First-principles data

gas-phase dissociative electron attachment e⁻ + SnCl2(OMe) → SnCl2⁻ + OCH3 by PBE0-D3(BJ)//ωB97X-D3(BJ) (remark: not checked against measurements) -> thermochemical threshold E_th(0 K) -0.39 eV
the gas-phase dissociative electron attachment e⁻ + InBr2 → InBr⁻ + Br by ωB97M-V//ωB97X-D3(BJ) (remark: not checked against measurements) -> thermochemical threshold E_th(0 K) 0.85 eV
gas-phase ion-pair formation e⁻ + 1-C4H8 → CH2CHCH2CH2⁺ (rearranged) + H⁻ + e⁻, parent molecule: 1-butene by PBE0-D3(BJ)//ωB97X-D3(BJ) (remark: not checked against measurements) -> thermochemical threshold E_th(0 K) 10.21 eV
ionizing collision of an electron with a free AlHBr2 molecule producing AlHBr + Br⁺ + 2e by r²SCAN-D4//ωB97X-D3(BJ) (remark: not checked against measurements) -> thermochemical threshold E_th(0 K) 16.07 eV